First-principles data

crystal & space group & system & method & remark & energy of formation [eV/atom] \\
\hline
Zn$_2$PI & R3m & freestanding sheet, 1-layer-thick film & SevenNet-0+D3(BJ) (machine-learned potential) & - & -0.30 \\
Ti$_2$ZrHfO$_8$ & P2 & - & PBEsol & - & -3.35 \\
SnGaIn$_2$Ag$_{12}$ & I4/mmm & - & rSCAN & doubtful: it includes the strain energy of another functional's geometry & 0.01 \\
VNb$_2$Ta$_3$N$_6$ & P321 & - & vdW-DF-cx & doubtful: it includes the strain energy of another functional's geometry & -1.36 \\
Sc$_2$Sb$_2$S$_3$Te$_3$ & Cm & - & PBE+D3(BJ) & - & -0.83 \\
HfSi$_2$N$_4$ & Pm & - & PBE & doubtful: it includes the strain energy of another functional's geometry & -1.15 \\
Hf2GeSi3N8 & Cm & - & PBEsol & - & -0.95 \\
La$_2$K$_2$Si$_3$CO$_{12}$ & Pm & - & SevenNet-0 (machine-learned potential) & - & -2.49 \\